Computed values

alpha-GeSe [Pnma] / GW (G0W0@PBE) / computed VBM–CBM gap 1.18 eV; vs observed: band gap 1.16 eV (orthorhombic)